Simulation summary

| compound | case | theory | shortest interfacial C-In bond, adsorbate C to substrate In [Å] | largest adsorption-induced change in C-C bond length [Å] | largest Δr(Ru–C) upon adsorption [Å] |
|---|---|---|---|---|---|
| RuCp2 adsorbed on bare InP(110) | intact molecule, surface coverage 0.68 nm^-2 | r²SCAN+rVV10 | 2.72 | 0.018 | -0.016 |